Calculated properties

At the r2SCAN meta-GGA level, V_O with 2 added H near the a-Al<sub>2</sub>O<sub>3</sub>/a-In<sub>3</sub>GaZn<sub>2</sub>O<sub>8</sub> interface (0.4 Å into the amorphous Al2O3 from interface 1) (remark: one site in one model; a lower structure may be missing; the passivant doesn't stay bonded at the defect; not checked against measurements) shows an E<sub>B</sub> (bound if positive) relative to 2 separate interstitial H atoms at 5.8 Å in a-Al<sub>2</sub>O<sub>3</sub>, for E<sub>F</sub> = E<sub>VBM</sub>(a-In<sub>3</sub>GaZn<sub>2</sub>O<sub>8</sub>) of -0.16 eV, a binding energy relative to 2 separated H interstitials 5.8 Å deep in amorphous Al<sub>2</sub>O<sub>3</sub> (positive for binding), with the Fermi level at the a-In<sub>3</sub>GaZn<sub>2</sub>O<sub>8</sub> midgap of -0.16 eV and an E<sub>b</sub> (positive = bound) vs. 2 isolated interstitial H atoms 5.8 Å into a-Al<sub>2</sub>O<sub>3</sub>, E<sub>F</sub> at the CBM of a-In<sub>3</sub>GaZn<sub>2</sub>O<sub>8</sub> of -0.16 eV.